near-interface Cu_In after H addition in a stack of amorphous Al2O3 on (001)-oriented bixbyite In2O3, 3.7 Å away from interface 1, within the bixbyite In2O3 by TASK (remark: one site in one model; the same calculation in HSE06 missed its lab check) → +1/0 transition level above the VBM of bixbyite In2O3 0.83 eV